Simulation summary

* GaAs, hydrogen interstitial defect next to tin on the gallium site (Hᵢ–Sn_Ga), charge +1, spin 1/2, about C3v symmetry, nucleus: H with 1 As at 1.56 Å, part of the defect, 4.51 Å from the atom with the most spin: DFT-HSE06 (remark: this charge is never the stable one) principal ¹H hyperfine value (smallest in size) 288 MHz, principal ¹H hyperfine value (middle in size) 289 MHz, principal ¹H hyperfine value (largest in size) 289 MHz
* bixbyite Y₂O₃, hydrogen interstitial defect next to a hydrogen interstitial defect (Hᵢ–Hᵢ), charge -1, spin 1/2, about C3 symmetry, nucleus: H with 6 O at 2.40 to 2.54 Å and 4 Y at 2.45 to 2.49 Å, part of the defect and with the most spin: DFT-HSE06 (remark: this charge is never the stable one) principal ¹H hyperfine value (smallest in size) 1138 MHz, principal ¹H hyperfine value (middle in size) 1138 MHz, principal ¹H hyperfine value (largest in size) 1140 MHz
* monoclinic Ga₂O₃, hydrogen interstitial defect next to lithium on the gallium site (Hᵢ–Li_Ga), charge 0, spin 1/2, on the Ga site with 4 O at a mean 1.84 Å, about C1 symmetry, nucleus: H with 1 O at 0.97 Å, part of the defect, 3.36 Å from the atom with the most spin: DFT-HSE06 principal ¹H hyperfine value (smallest in size) -1.61 MHz, principal ¹H hyperfine value (middle in size) -2.37 MHz, principal ¹H hyperfine value (largest in size) 3.11 MHz
* rutile TiO2 (space group P42/mnm), Al on Ti's site next to interstitial H, charge -1, spin 1/2, about C1 symmetry, nucleus: H with 1 O at 0.98 Å, part of the defect, 5.56 Å from the atom with the most spin: DFT-HSE06 principal ¹H hyperfine value (smallest in size) -0.32 MHz, principal ¹H hyperfine value (middle in size) -0.44 MHz, principal ¹H hyperfine value (largest in size) 0.76 MHz
* rutile SnO2 (space group P42/mnm), In on Sn's site next to interstitial H, charge +1, spin 1/2, about C1 symmetry, nucleus: H with 1 O at 0.98 Å, part of the defect, 3.47 Å from the atom with the most spin: DFT-HSE06 principal ¹H hyperfine value (smallest in size) -1.53 MHz, principal ¹H hyperfine value (middle in size) -1.70 MHz, principal ¹H hyperfine value (largest in size) 3.32 MHz